Simulation summary

Within PBEsol, a (001) slab of calcium chromium nitride Ca3CrN3 (Cmcm, no. 63) (thickness t = 12.5 Å) is found to have a mean density of states in a window of roughly ±0.2 eV centred on EF of 0.305 states/eV per atom, a spin polarisation in the vicinity of the Fermi level of 34.41 % and a maximum local spin moment of 0.516 μ_B.
Within HISS, the tantalum niobium nickel silicide TaNbNi2Si2 (Pmn2_1, no. 31) is found to have a mean density of states in a window of roughly ±0.4 eV centred on EF of 0.359 states/eV per atom and an E_mix (ref. NbNiSi and TaNiSi, both Pnma) of -1.670 meV/atom.
Within PBEsol, a (010) slab of magnesium scandium selenide MgSc5Se6 (C2/m, no. 12) (thickness t = 17.2 Å) is found to have a work function φ of 3.19 eV.
Within HSE06, the (001) surface of FeCo5Ga6 (Immm) (18.1 Å film) is found to have a calculated band gap Eg of 0.00 eV.
C substituting for B (CB) in scandium niobium boride Sc2NbB6 (P6/mmm, no. 191) (8.33% C doping) was studied in r2SCAN+rVV10 (remark: doubtful: the average over energy may be far from the value at the Fermi level itself, and can even change the other way), where its mean density of states in a window of roughly ±0.4 eV centred on EF equals 0.112 states/eV per atom.
the (100) BaMnPF surface (P4/nmm, no. 129) (thickness t = 3.9 Å) was studied in HSE06, where its work function φ equals 2.71 eV.
Within HSE06, a (010) slab of calcium zinc oxide Ca5ZnO6 (C2/m, no. 12) (thickness t = 14.9 Å) is found to have an E_surf of 1.45 J m⁻².
the indium iron iridium oxide InFe3Ir4O14 (R-3m, no. 166) was studied in r²SCAN (remark: not the ground state; doubtful), where its compression modulus equals 215 GPa.
Fe substituting for Be (FeBe) in β-BeO (1 in every 16 substituted) was studied in r²SCAN, where its total spin magnetic moment of the cell equals 4 μ_B, its maximum local spin moment equals 3.523 μ_B and its median photon energy hν for optical transitions equals 14.20 eV.
Ta2CSeS (P2/m, no. 10) was studied in r2SCAN+D3(BJ), where its volume equals 16.6 Å³/atom.
Within PET-OMat-S+D3(BJ) (machine-learned potential), CoIrSb2P2 (Pc, no. 7) is found to have a polycrystalline shear modulus in the Voigt-Reuss-Hill approximation of 88.70 GPa, an E_Hill of 221.7 GPa, a highest zone-center phonon frequency of the computed cell of 462.8 cm^-1, an E_mix (ref. IrSbP and CoSbP, both P21/c) of 26.04 meV/atom, a ν (Hill average) of 0.250 and an isotropic aggregate VP of 5.453 km s⁻¹.
Within PBEsol+DMFT, a neutral Zr vacancy (Vac_Zr) in zirconium vanadium oxide ZrVO4 (P2/c, no. 13) (supercell of 24 atoms) is found to have a highest long-lived on-site d-electron moment in the paramagnetic (PM) phase of 0.046 μ_B and a largest instantaneous d-shell magnetic moment of 1.462 μ_B.